| compound | space group | system | theory | remark | log10 of the vacancies per host atom needed to trap half of the O (100 °C) | log10 of the vacancies per host atom needed to trap half of the O (400 °C) | log10 of the vacancies per host atom needed to trap half of the O (800 °C) |
|---|---|---|---|---|---|---|---|
| MoN | Pnma, no. 62 | one O atom captured by the N monovacancy | RPBE on rescaled r2SCAN geometries | not checked against measurements; the lowest interstitial has a host atom off its site, which may take a high barrier to reach; in the undisturbed crystal it would dissolve less, bind to vacancies much more strongly and perhaps move faster | -50.8 | -28.2 | -17.6 |